ordered SnI₁.₅Cl₀.₅ (C2/m), 119Sn nuclear gamma resonance (NGR) spectrum by r²SCAN+rVV10 => average isomer shift relative to CaSnO₃ or SnO₂ 4.06 mm/s